{"formula": "isolated neutral Be–Cs atom pair", "case": "lowest electronic state found, head-on collision, by centre-of-mass energy", "xc": "scalar-relativistic CCSD(T)", "remark": "not checked against measurements", "minimum interatomic separation R_min in a collision at 1000 eV [Å]": 0.3842, "minimum interatomic separation R_min in a collision at 3000 eV [Å]": 0.238}